Calculated properties

| Formula | Symmetry | Case | Functional | Calculated band gap [eV] | experiment |
|---|---|---|---|---|---|
| intermetallic Cu5Sn | Cmmm | (100)-oriented surface, 7.6 Å slab | HSE03 | 0.00 | bulk Cu5Sn (phase not stated): band gap 0 eV (metallic, no gap) |